crystal & symmetry & case & theory & result \\
\hline
Ag2Ga2SeS3 & C2 & - & DFT (r2SCAN) & compression modulus 65 GPa \\
ScRhSi & Pnma & (0 0 1)-oriented surface & DFT (r2SCAN) & surface energy per unit area 2.0 J/m² \\
Li$_2$SnTeO$_6$ & Pnn2 & - & r²SCAN, averaged at 300 K, over all directions & direction-averaged hole mass 2.83 m_0 \\
KLiTe & P4/nmm & - & DFT (r2SCAN) & Wulff-averaged surface energy 0.26 J/m²; area fraction of the dominant facet family in the Wulff shape 41 %; flatness of the minimum-surface-energy crystal shape 1.977; elongation of the equilibrium crystal habit 1; Wadell sphericity of the Wulff polyhedron 0.86; 5 nm particle formation energy -1.200 eV atom⁻¹ \\
SrTa$_4$O$_{11}$ & P6$_3$22 & - & r²SCAN+U, scaled to measurement & r²SCAN+U emission energy E$_{em}$ of Mn²⁺ 2.08 eV \\
Tb$_6$PdSe$_5$ & C2/m & - & DFT (r2SCAN) & shear modulus 44 GPa; modulus of elasticity in tension 111 GPa \\
GdHg5 & Cmmm & - & DFT (r2SCAN) & ρ$_{calc}$ 13.29 g/cm3; energy above the convex hull of competing phases 10 meV per atom; cohesive energy 1.32 eV atom⁻¹; DOS(E$_F$) 0.46 per eV per atom \\
Pt$_7$Cd & Fm$\bar{3}$m & - & DFT (r2SCAN) & compression modulus 243 GPa \\
HfZr$_2$N$_4$ & Pnma & - & DFT (r2SCAN) & average volume per atom 12 A^3/atom \\
orthorhombic copper cadmium germanium sulfide & - & neutral Cu-site vacancy (V$_{Cu}$), Cu-rich & DFT (r2SCAN) & defect formation energy 0.6 eV \\
Pd$_6$SnSb & P4/mmm & - & DFT (r2SCAN) & net magnetic moment μ 0.0 μ_B/atom \\
Ba$_5$SnMo$_4$O$_{18}$ & C2 & - & hybrid DFT (HSE06) & net magnetic moment μ 0.0 μ_B/atom \\